Computed values

| Compound | Symmetry | System | Theory | Remark | Anisotropic component (A∥ − A_iso)/2 of the ⁹¹Zr hyperfine tensor [MHz] |
|---|---|---|---|---|---|
| monoclinic ZrO2 | P21/c | Al on Zr's site next to interstitial F, charge -1, spin 1/2, about C1 symmetry, nucleus: Zr with 7 O at 2.09 to 2.29 Å and 1 F at 2.15 Å, 2.21 Å from the atom with the most spin | DD-PBE0 on HSE06 geometries | this charge is never the stable one; the isotropic part lacks core polarization | 0.73 |
| HfZrO4 (HZO) | Pc, no. 7 | Ga–F defect pair (Ga(Hf)–F(O)), polar orthorhombic phase, Hf and Zr in alternate (001) planes, charge +1, spin 1/2, on the O site with 2 Hf and 1 Zr at a mean 2.11 Å, about C1 symmetry, nucleus: Zr with 7 O at 2.02 to 2.37 Å, 2.37 Å from the atom with the most spin | DD-PBE0 on HSE06 geometries | a lower, rearranged state exists; the isotropic part lacks core polarization | 0.31 |